Q: What does r2SCAN meta-GGA give for a Ta_Al substitutional defect at the Σ9 (221)[1-10] symmetric tilt GB in NiAl (CsCl type) (solute on the Al site 0.2 Å away from the interface plane, boundary area of 0.74 nm² per solute atom) (remark: not checked against measurements)?
A: The segregation energy from a substitutional site in bulk NiAl (negative if bound) is -0.16 eV.